Q: What does PBEsol ΔSCF on r²SCAN geometries give for Ga-site In complexed with interstitial Ga in gallium nitride GaN (charge +1, atom: N with 3 Ga at 1.92 to 1.94 Å and 1 In at 2.11 Å, 2.1 Å from the defect) (remark: such values missed their lab check)?
A: The N 1s binding energy shift with respect to the pristine bulk is 0.20 eV.

Task: estimate the PBEsol ΔSCF on HSE06 geometries result for an N atom (bonded to 3 Si at 1.70 to 1.86 Å; 1.9 Å from the defect's centre; 3.6 Å into the amorphous Si3N4 from the interface at the N face (000-1) of Al0.25Ga0.75N) at a Si dangling bond (backed by three N) (charge -1; 5.2 Å into the amorphous Si3N4 from the interface at the N face (000-1) of Al0.25Ga0.75N) in a stack of Si3N4 on the polar planes of Al0.25Ga0.75N (remark: atoms' shifts narrowly missed their lab check; one small model of the interface).
Answer: ΔBE (N 1s, same atom, with defect minus without) -1.25 eV, contribution of initial-state effects to the nitrogen 1s XPS shift compared with the same atom without the defect -1.04 eV and final-state relaxation contribution to the N 1s BE shift vs. the same atom with no defect -0.21 eV

Task: estimate the PBEsol ΔSCF on r²SCAN geometries result for Zr on Al's site next to a vacancy of N in wurtzite AlN (P63mc) (charge -2, atom: N with 3 Al at 1.85 to 1.88 Å and 1 Zr at 2.22 Å, 2.2 Å from the defect) (remark: such values missed their lab check).
Answer: N 1s binding energy shift with respect to the pristine bulk -1.30 eV

Task: estimate the r²SCAN ΔSCF on HSE06 geometries result for an N atom (bonded to 1 Si at 1.76 Å and 3 Ga at 1.98 to 2.04 Å; bonded to the added Si; 1.4 Å into the GaN from the interface at the Ga face (0001) of GaN) at a Ga dangling bond (backed by three N) with Si in place of the Ga (charge +1; spin moment 1 μB; 0.9 Å into the GaN from the interface at the Ga face (0001) of GaN) in a stack of SiO2 on the polar planes of GaN (remark: atoms' shifts narrowly missed their lab check; one small model of the interface; the mean of any spin-split line).
Answer: ΔBE (N 1s, same atom, with defect minus without) 1.02 eV

Q: What does HSE06 ΔSCF on r²SCAN+rVV10 geometries give for an N atom (in C9H17N2O3Zr; bonded to 2 C and Zr; one of 2 alike) of the adsorbed product of the step O-Zr(C5H5)(NMe2)2* + O3 → O-Zr(NMe2)2(C5H5O3)* (earlier: ZrCp(NMe2)3 binds at O-H and loses NMe2 as HNMe2) on hydroxylated α-cristobalite SiO2(101) (single silanols, 4.9 OH/nm²) (surface coverage 0.61 nm⁻²) (remark: not checked against measurements; the product may have lower forms)?
A: The N 1s BE shift relative to the average over 3 N atoms with 2 C and one Zr neighbor in free ZrCp(NMe2)3 molecules is 0.47 eV.

Task: estimate the PBEsol ΔSCF on r²SCAN geometries result for Zr-site Ge complexed with O-site N in monoclinic ZrO2 (P21/c) (charge +3, on the O site with 3 Zr at 2.05 to 2.16 Å, atom: N with 2 O at 1.40 to 1.45 Å, 1 Ge at 1.89 Å and 1 Zr at 2.50 Å, part of the defect) (remark: such values missed their lab check).
Answer: ΔEB(N 1s) relative to N_O (q = -1) 6.58 eV